Calculated properties

| compound | case | theory | remark | result |
|---|---|---|---|---|
| otherwise H-covered Si(110) | reaction SiH3CH3(g) → SiH3* + CH3* (dissociative adsorption) at two bonded surface atoms (bare Si and bare Si), 1.25 nm² cell | HSE06-D3(BJ)//r2SCAN+rVV10 | r2SCAN+rVV10 missed its lab check on barriers | activation barrier (from the adsorbed state) 1.29 eV; transition-state energy (relative to the separated reactants) 0.67 eV; reverse barrier 3.13 eV; overall barrier (largest rise from any state to a later one) 1.29 eV |
| adsorbate-free α-Al2O3(0001) | etch step Br2(g) → Br (on 1 Al) + Br (on 1 O) (Br2 breaking its Br-Br bond), 1.37 nm² slab model | HSE06-D3(BJ)//r2SCAN+rVV10 | not checked against measurements | activation barrier (from the adsorbed state) 0.37 eV; transition-state energy (relative to the separated reactants) -0.37 eV; reverse barrier (from the adsorbed state) 0.28 eV |
| methylated amorphous SiO2 with 2.8 Si-CH3/nm² and 1.4 OH/nm² (model of SiOCH) | reaction O-H* + PH3 → O-PH2* + H2, slab cell with a surface area of 1.45 nm² | optB88-vdW//r2SCAN+rVV10 | r2SCAN+rVV10 missed its lab check on barriers; one patch of a glass that a learned potential made; the slab may have a lower form | activation barrier (from the adsorbed state) 2.97 eV; transition-state energy (relative to the separated reactants) 2.46 eV |
| beta-Si3N4 (0001) with 6.0 OH and 6.0 NH groups per nm² | reaction O-H* + Hf(NO3)4 → O-Hf(NO3)3* + HNO3, slab cell with a surface area of 1.50 nm² | optB88-vdW//r2SCAN+rVV10 | r2SCAN+rVV10 missed its lab check on barriers; includes a surface proton's move; the slab has a lower form | activation barrier (from the adsorbed state) 1.10 eV |
| otherwise bare Si(001)-2×1 with a single-atomic-layer Ge termination | reaction Si2H5* → SiH2* + SiH3* (decomposition of an adsorbed fragment; the group's SiH3 moves to a surface Ge atom that is three or more bonds from its site, and its Si atom bonds to a surface Ge atom that is two bonds from its site) at the two atoms of one dimer (Ge-Si2H5 and Ge-H), lateral cell area of 2.36 nm² | rev-vdW-DF2//r2SCAN+rVV10 | r2SCAN+rVV10 missed its lab check on barriers; a lower path may exist; a state with two lone dangling bonds may have a lower, spin-polarized form | activation barrier 2.12 eV; reverse barrier 1.65 eV |
| H-terminated 4H-SiC(000-1) | reaction SiH2Cl2(g) + H* → SiH2Cl* + HCl(g) (exchange with a surface group; the two bonds swap partners) at a surface C atom, lateral cell size 0.98 nm² | HSE06-D3(BJ)//r2SCAN+rVV10 with a ωB97M-V cluster correction | not checked against measurements | activation barrier (from the adsorbed state) 2.60 eV; transition-state energy (relative to the separated reactants) 2.22 eV; reverse barrier (from the adsorbed products) 2.17 eV; overall barrier (largest rise from any state to a later one, desorption included) 2.60 eV |